First-principles data

[DD-PBE0 on HSE06 geometries] h-boron nitride [#194], Al-C pair (Al_B–C_B), at the measured lattice, charge 0, spin 1/2, about C1 symmetry, nucleus: B with 3 N at 1.42 to 1.48 Å, 2.49 Å from the atom with the most spin: isotropic ¹¹B hyperfine coupling constant = 6.17 MHz, A_dip(¹¹B) (A∥ = A_iso + 2A_dip) = 3.49 MHz, e²qQ/h for ¹¹B = 3.36 MHz, site spin magnetisation (Voronoi-cell integration) = 0.056 electrons